Crystal & Space group & System & Theory & Result \\
\hline
Sn$_{2}$ZrO$_{6}$ & P4$_{2}$/mnm & - & r2SCAN, at 300 K with vibrations & equilibrium volume at room temperature (r2SCAN + phonons) 12.47 A^3/atom \\
TaCsO$_{3}$ & Pbcm & - & PBE0 & formation enthalpy -2.6 eV atom⁻¹ \\
InBiP$_{2}$S$_{6}$ & R3 & - & G0W0 with spin-orbit coupling & calculated E$_{gap}$ 2.2 eV \\
Ga$_{2}$ZnLi$_{4}$ & R3m & (10$\bar{1}$1) surface plane & r2SCAN & surface energy γ 0.7 J/m^2 \\